Computed values

Compound, Space group, Case, Method, Remark, Result
3C-SiC, F-43m, "Gd on Si's site, charge -1, no free-carrier scattering, 1e20 defects/cm³", HSE06 (partly with r²SCAN force constants) + T-matrix and Boltzmann transport, "the same calculation in r2SCAN missed its lab check on dopants that give free carriers; from a small supercell, whose images affect the defect strongly", lattice thermal conductivity κ_L at 300 K in the mass-only approximation for defect scattering 192 W/m-K
2H-aluminium nitride, -, "H interstitial (H_i), charge +1, no free-carrier scattering, 1e20 defects/cm³", PBEsol (partly with r²SCAN force constants) + T-matrix and Boltzmann transport, "the same calculation in r2SCAN missed its lab check on dopants that give free carriers; the defect's scattering is probably a little low; rough, as an atom is too loosely held to be harmonic", lattice thermal conductivity perpendicular to the c axis at 300 K 118 W/m-K; lattice thermal conductivity along the c axis at 300 K 102 W/m-K
wurtzite indium(III) nitride, -, "substitutional As on the In site (As_In), charge +2, no free-carrier scattering, 1e20 defects/cm³", PBEsol (partly with r²SCAN force constants) + T-matrix and Boltzmann transport, the same calculation in r2SCAN missed its lab check on dopants that give free carriers; the defect's scattering is probably a little low; the host's gap nearly or wholly closes in this functional, lattice thermal conductivity perpendicular to the c axis at 300 K 60.3 W/m-K; lattice thermal conductivity along the c axis at 300 K 62.9 W/m-K
diamond (carbon), -, "substitutional Na dopant (Na_C), charge +1, 2 unpaired electrons, no free-carrier scattering, 1e20 defects/cm³", HSE06 (partly with r²SCAN force constants) + T-matrix and Boltzmann transport, "the same calculation in r2SCAN missed its lab check on dopants that give free carriers; leaves out scattering by the defect's spin or reorientation; rough, as its spin state depends on the k-points", κ_ph at 300 K for a 20 nm phonon-boundary scattering length 62.4 W/m-K; κ_ph at 300 K for a 100 nm phonon-boundary scattering length 167 W/m-K; κ_ph at 300 K for a 1000 nm phonon-boundary scattering length 327 W/m-K
alpha-Al2O3, R-3c, "Sb on Al's site, charge +2, no free-carrier scattering, 1e20 defects/cm³, averaged over directions", r²SCAN + T-matrix and Boltzmann transport, this method missed its lab check on dopants that give free carriers; the defect's scattering is probably a little low, κ_ph at 300 K for a 20 nm phonon-boundary scattering length 10.7 W/m-K; κ_ph at 300 K for a 100 nm phonon-boundary scattering length 16.4 W/m-K; κ_ph at 300 K for a 1000 nm phonon-boundary scattering length 23.6 W/m-K
ZnInGaO4 (IGZO), R3m, "Li interstitial (Li_i), ordered model, charge +1, no free-carrier scattering, 1e20 defects/cm³, averaged over directions", HSE06 (partly with r²SCAN force constants) + T-matrix and Boltzmann transport, "the same calculation in r2SCAN missed its lab check on dopants that give free carriers; the defect's scattering is probably a little low; the real, disordered material conducts heat much less well", lattice thermal conductivity at 300 K with defect scattering from force-constant changes only (defect mass neglected) 22.4 W/m-K
diamond cubic elemental silicon, -, "substitutional Cl dopant (Cl_Si), charge +1, no free-carrier scattering, 1e20 defects/cm³", r²SCAN + T-matrix and Boltzmann transport, "this method missed its lab check on dopants that give free carriers; rough, as its electronic state depends on the k-points; rough, as an atom is too loosely held to be harmonic; its structure depends on the supercell's size", κ_ph at 300 K for a 20 nm phonon-boundary scattering length 12.7 W/m-K; κ_ph at 300 K for a 100 nm phonon-boundary scattering length 22.6 W/m-K; κ_ph at 300 K for a 1000 nm phonon-boundary scattering length 31.6 W/m-K
MgO (magnesia), Fm-3m, "substitutional vanadium on the Mg site, neutral, 3 unpaired electrons, 1e20 defects/cm³", HSE06 (partly with r²SCAN force constants) + T-matrix and Boltzmann transport, the same calculation in r2SCAN missed its lab check; leaves out scattering by the defect's spin or reorientation, lattice thermal conductivity κ_L at 300 K in the mass-only approximation for defect scattering 48.7 W/m-K; lattice thermal conductivity at 300 K with defect scattering from force-constant changes only 53.0 W/m-K
BN, F-43m, "interstitial As, charge -1, no free-carrier scattering", r²SCAN + T-matrix and Boltzmann transport, this method missed its lab check on dopants that give free carriers; the defect's scattering is probably a little low, "lattice heat conductivity for 1 × 10¹⁷ defects per cubic centimetre at 300 K 809 W/m-K; 300 K lattice thermal conductivity at a defect density of 1E18 cm-3 767 W/m-K; κ_ph (T = 300 K, n_def = 1 × 10¹⁹ cm⁻³) 577 W/m-K; phononic thermal conductivity at 300 K with 1 × 10²⁰ defects per cubic centimeter 257 W/m-K"